Computed values

We ran HISS on a single oxygen vacancy near the interface between (100)-oriented orthorhombic HfO2 and the amorphous Al2O3 beneath it (2.8 Å into the orthorhombic HfO2 from interface 2, at a site bonded to 4 Hf) (remark: one site in one model; shallow levels aren't counted; a nearby site is lower; a lower state of another sort isn't counted) and found that its stable charge state with the Fermi level at the VBM of orthorhombic HfO2 is 2 e and its favored charge state at EF = EC of orthorhombic HfO2 is -2 e.